With DFT-HSE06, we obtain for hexagonal MoMnNi6 intermetallic in P-6m2, no. 187 (remark: doubtful: the cell isn't fully relaxed) a volume of 12.0 Å³ per atom. Calculations on rhombohedral tantalum niobium tungsten carbide (TaNb2WC4) in R3m, no. 160 (on the lattice of ZrNb2WC4) with HSE12s yield a calculated band gap of 0.00 eV. Calculations on hexagonal Ni7Pb intermetallic in P-6m2, no. 187 with DFT-r2SCAN yield a magnetic moment of 0.47 μB per atom. Calculations on trigonal C2Nb3P2Sc in P3m1, no. 156 (+1% uniaxial strain along [1-100]) with DFT-HSE06 yield a calculated band gap of 0.00 eV. Calculations on cubic Ti6PtIn intermetallic in Pm-3, no. 200 (at 3 GPa) with MACE-MPA-0 (machine-learned potential) yield a volume of 16.4 Å³ per atom. With GW (G0W0@r²SCAN), we obtain for orthorhombic Ba2HfOS3 in Immm, no. 71 (+1% biaxial strain in the (001) plane) a calculated band gap of 3.14 eV. Calculations on NiAs-type TeTi (at 3 GPa) with DFT-PBEsol yield a calculated band gap of 0.00 eV. Calculations on rhombohedral potassium gold sulfide (K3AuS2) in R32, no. 155 with MACE-MPA-0 (machine-learned potential) yield a volume of 41.2 Å³ per atom. With G0W0+BSE, we obtain for rhombohedral COTe in R3m, no. 160 a binding energy of the lowest direct exciton of 2.812 eV, an energy of the lowest bright exciton of 5.451 eV and a refractive index at 589 nm with excitons of 1.734. With DFT-PBEsol, we obtain for rhombohedral europium tin zinc telluride (Eu3SnZnTe5) in R3m, no. 160 (+1.5% biaxial strain in the (0001) plane) a largest spin moment on one atom of 6.856 μB, an energy relative to the unstrained cell of 2.276 meV/atom and a mean in-plane stress, positive in tension of 0.802 GPa. Experiment gives O3SiZn (phase not stated) a formation enthalpy of -1260 kJ/mol (298 K). With DFT-HSE06, we obtain for orthorhombic O3SiZn in Cmcm, no. 63 (remark: doubtful: it includes the strain energy of another functional's geometry) a formation energy of -2.11 eV per atom. Calculations on tetragonal NbW4Mo5 intermetallic in P4/mmm, no. 123 (-1% uniaxial strain along [001]) with PET-MAD-S 1.6 (machine-learned potential) yield an energy relative to the unstrained cell of 1.389 meV/atom and a uniaxial stress, positive in tension of -2.709 GPa.